r²SCAN+rVV10 gives a Sn atom (bonded to 4 F, and to 2 O of the surface) of intact adsorbed SnF4 on hydroxylated α-Al2O3(0001), with 15.3 bridging OH per nm² (coverage 0.73 per nm²) (remark: at best metastable, as a reacted form is lower; a bond of the surface opens) a smallest bond length d(Sn–F) of 1.91 angstrom, a d_max(Sn–F) of 1.98 angstrom, a shortest Sn–O_surf bond distance of 2.15 angstrom, a longest Sn–O(surf) bond length of 2.17 angstrom and a z coordinate relative to the highest non-hydrogen atom of the slab without adsorbate of 2.1 angstrom.